First-principles data

crystal, space group, system, theory, remark, result, observed
Ti2HfCN2, I4/mmm, -, PW91, -, density of states within about 0.4 eV of the Fermi energy 0.373 states/eV per atom, -
Mg, Fm-3m, "(311) surface, 6.8 Å film", WC, -, E_vac − EF 3.55 eV, Mg (P63/mmc): work function = 3.67 eV (photoelectric)
ordered Zn0.5Cd0.5Se0.75Te0.25, "P3m1, #156", "V_Zn^{0} center (next to 1 Se and 3 Te), 32-atom simulation cell", DFT-PBEsol, -, average outward breathing displacement of the defect's nearest neighbours -0.160 angstrom; maximum atomic displacement in the host lattice 0.168 angstrom, -
2H-MoTe2, P63/mmc, "sheet, 3 layers", HSE06@PBE, -, calculated band gap 1.24 eV, "MoTe2 (P63/mmc): optical gap = 1.1 eV (monolayer, direct)"
ordered CdS0.75Se0.25, "P3m1, #156", "Au_Cd center (site 4 of 4), with 25% gold", DFT (r2SCAN), -, calculated highest occupied to lowest unoccupied eigenvalue gap 0.000 eV, -
germanium disulphide, "P4_2/nmc, #137", "atomically thin sheet, 1 monolayer", PBE+D3, -, E_vac − E_CBM 4.25 eV, -
ordered Si0.75Ge0.25, "P-4m2, #115", -, SevenNet-0 (machine-learned potential), -, volume per atom 21.1 Å³ per atom, -
aluminium nitride, -, atomically thin sheet, HSEsol, -, IP 6.20 eV, -
YSc2In2N5 (yttrium scandium indium nitride), "I4mm, #107", "(110) face, film 4.7 angstroms in thickness", revTPSS, doubtful: it includes the strain energy of another functional's geometry, E_surf 1.02 J/m^2, -
(010) FeTi2S2Se2 surface, "C2/m, #12", film 8.4 angstroms in thickness, DFT-PBEsol, doubtful, mean nearest-neighbour distance 2.280 angstrom; height difference between the highest and lowest nuclei in the film 7.275 angstrom; closest atom–atom distance 2.075 angstrom, -
AlIn2GaAs4, P-42m, -, DFT (LDA), -, volume per atom 24.6 Å³ per atom, -
(100) FeB-type titanium monosilicide surface, "Pnma, #62", film 12.9 angstroms in thickness, vdW-DF-C09, -, density of states within about 0.2 eV of the Fermi energy 0.526 states/eV per atom, -